orthorhombic La2Pd4ZnAl3 (C222), point defect V_La⁰, 30-atom simulation cell, with respect to the elemental phases
functional: HSE06 hybrid DFT
remark: doubtful: it includes the strain energy of another functional's geometry
ΔEf: 3.72 eV

triclinic Rb2K4Tl2SeCl7 (P1), pair arrangement: intermediate
functional: HSE06 hybrid DFT
computed widest DOS gap near the Fermi level EF: 2.613 eV
computed HOMO-LUMO energy gap ΔEHL: 2.613 eV
binding energy Eb of the defect pair (negative for attraction): -1.334 eV